DFT results

Task: estimate the r2SCAN result for the (1 1 0) face of tetragonal BaCuTeF in P4/nmm, no. 129.
Answer: surface energy σ 0.47 J/m2

Task: estimate the r2SCAN+rVV10 result for the (1 1 3) face of orthorhombic ScPt₂In₂ in Pmmn, no. 59.
Answer: surface energy σ 1.39 J/m2

Task: estimate the r2SCAN result for the (2 3 0) face of orthorhombic Mg₂InAsN₄ in Pmn2₁, no. 31.
Answer: surface energy σ 1.52 J/m2

Task: estimate the r2SCAN+rVV10 result for the (0001) face of trigonal InSnS₃ in P-31m, no. 162.
Answer: surface energy σ 0.12 J/m2

Q: What does PBEsol give for the (110) surface of YNi2Ga5 in Immm (no spin)?
A: The surface energy σ is 1.31 J/m2.

Q: What does r2SCAN give for the (1 3 0) face of monoclinic CaGe₄O₉ in C2, no. 5?
A: The surface energy σ is 1.20 J/m2.

Task: estimate the r2SCAN result for the (201) surface of Ca4Cu in C2/m.
Answer: surface energy σ 0.52 J/m2

Q: What does r2SCAN+rVV10 give for the (0 0 1) face of tetragonal Mg₃Hg₂Se₅ in I-4m2, no. 119 (remark: may be polar)?
A: The surface energy σ is 1.35 J/m2.

Task: estimate the r2SCAN result for the (1 0 2) face of orthorhombic CaRhAl in Pnma, no. 62.
Answer: surface energy σ 1.05 J/m2

Task: estimate the r2SCAN result for the (10-11) face of ternary skutterudite Ge₃Ir₂Se₃ in R-3, no. 148 (another cut) (remark: may be polar).
Answer: surface energy σ 1.00 J/m2

Q: What does r2SCAN+rVV10 give for the (2 0 1) face of orthorhombic SrPtSn in Pnma, no. 62?
A: The surface energy σ is 1.05 J/m2.

Q: What does r2SCAN+rVV10 give for the (1 0 0) face of orthorhombic Mg₄Te₃S in Pmm2, no. 25?
A: The surface energy σ is 0.49 J/m2.